Simulation summary

We ran one-shot HSE06 on r²SCAN+rVV10 orbitals and geometries on a free-standing (001) slab of polar orthorhombic (Pca21) Hf$_{0.5}$Zr$_{0.5}$O$_2$ with 6 cation layers (polar axis ∥ c, Hf–Zr alternating planes, 1×2 cell, 2(OH⁻ on +P face + H⁺ on −P face), 2 Lu on Hf and 1 V_O per 53 Å² cell, dopants away from both surfaces in the middle layers) (remark: not checked against measurements; includes a rearrangement of a face) and found that its energy of solution of Lu from cubic bixbyite Lu$_2$O$_3$, releasing monoclinic HfO$_2$ is -0.102 eV per Lu.
We ran PBE0-D3(BJ)//ωB97X-D3(BJ) on the gas-phase oxidative addition TaHCp2 + SiH4 → TaH2(SiH3)Cp2 (remark: the same calculation in ωB97M-V missed its lab check on transition metals' reaction enthalpies; strong spin-orbit coupling is left out) and found that its ΔH$_r$(T = 298 K) is -154.6 kJ mol⁻¹.